Simulation summary

With r2SCAN, we obtain for a (010) slab of Mg$_7$HgCd$_{16}$S$_{24}$ in Pm a surface energy σ of 0.45 J m⁻². Calculations on BaY$_2$CoO$_5$ in Pnma with r²SCAN+U yield a mass density of 6.06 g cm⁻³ and a decomposition energy ΔE$_d$ (compound minus competing phases) of -2 meV per atom. Calculations on a (111) slab of Gd$_3$InO in Pm$\bar{3}$m with r2SCAN yield a surface energy σ of 1.06 J m⁻². Calculations on Rb$_2$Mo$_3$O$_{10}$ in C2/c with HSE06 yield a computed bandgap energy of 4.91 eV. Calculations on Sr$_2$CrTaO$_6$ in Fm$\bar{3}$m with HSE06 yield a computed direct band gap of 4.11 eV, a mass density of 6.84 g cm⁻³ and a decomposition energy ΔE$_d$ (compound minus competing phases) of -51 meV per atom. Calculations on interstitial Ni in Ba3Zr2O7 in I4/mmm with r2SCAN yield a Ni binding energy (one added atom) of -3.20 eV, a V(host + one Ni atom) − V(host) of 9.4 Å^3 and a change in total magnetization of the cell upon insertion of one Ni atom of 0.00 μB. With r2SCAN, we obtain for Fe$_4$GeAs$_3$ in Pm a formation energy E$_f$ of the most favorable swap defect between two different elements of 0.01 eV. With HSE06, we obtain for MgHfBr$_6$ in R$\bar{3}$ a computed direct band gap of 4.10 eV. Calculations on GdY$_3$Fe$_4$O$_{12}$ in Pm with r²SCAN+U (remark: the magnetic order is undecided) yield a highest magnetic moment on any atom of 6.85 μB, a J$_s$ of 0.36 T and a min(E$_{non}$-FM) − E$_{FM}$ of -168 meV per magnetic atom. Calculations on triclinic BiTaO$_4$ with r²SCAN+rVV10, averaged at 300 K yield an avg. m$_h$* of 1.43 m0. With a thermal average over PBEsol's bands (fitted to HSE06's), we obtain for BaZnO$_2$ in P3$_1$21 (carriers: electrons) an electron conductivity effective mass (HSE06) of 0.398 m0. With r2SCAN, we obtain for the (212) surface of MgNiAl4 in Pmma (no spin) a work function φ of 4.01 eV. Calculations on TiVI$_6$ in P$\bar{3}$1m with r2SCAN yield an atomic volume of 38.5 A^3/atom. Calculations on GaAl$_4$Sb$_5$ in Imm2 with derived from HSE06, and from the study of doping limits (r²SCAN+rVV10, against HSE06's band edges) yield a width of the Fermi-level window between the doping limits of 2.10 eV. Calculations on a (101) slab of MnGa$_2$ in P$\bar{1}$ with r2SCAN yield a surface energy σ of 1.05 J m⁻². Calculations on ScInS$_3$ in Cmc2$_1$ with r2SCAN yield a computed bandgap energy of 2.11 eV.